Calculated properties

Nb₂CuCS₂ [P3m1, No. 156] / r²SCAN / bulk modulus B0 164 GPa
AuTc₅Zr₆ [P-3m1, No. 164] / r²SCAN / bulk modulus B0 175 GPa
NiAg₂F₆ [P2₁/c, No. 14] / r²SCAN / bulk modulus B0 75 GPa
NdSrSi₄ [I-4m2, No. 119] / r²SCAN / bulk modulus B0 72 GPa
Ti4InC2 [Cmcm] / r²SCAN / bulk modulus B0 164 GPa
Zn₃Rh₄La₂ [Cmce, No. 64] / r²SCAN / bulk modulus B0 116 GPa
CoFe₆Si [R-3m, No. 166] / r²SCAN / bulk modulus B0 179 GPa
AlMgY₃ [P4₂nm, No. 102] / r²SCAN / bulk modulus B0 51 GPa